Task: estimate the r2SCAN+rVV10 result for the (001) surface of Y₂Si₂O₇ (YPS) (P2₁/m, #11).
Answer: adsorption energy of H2O by the try's functional -1.67 eV

Task: estimate the r2SCAN+rVV10 result for the (201) surface of Na₂MgBr₄ (sodium magnesium bromide) (Cmmm, #65).
Answer: adsorption energy of H2O by the try's functional -0.79 eV

Task: estimate the r2SCAN+rVV10 result for the (102) surface of Ba2In5As5 (Pnma).
Answer: adsorption energy of H2O by the try's functional -1.04 eV

Task: estimate the r2SCAN+rVV10 result for the (0001) surface of Ba₅Nb₄O₁₅ (barium niobium oxide) (P-3m1, #164).
Answer: adsorption energy of H2O by the try's functional -0.92 eV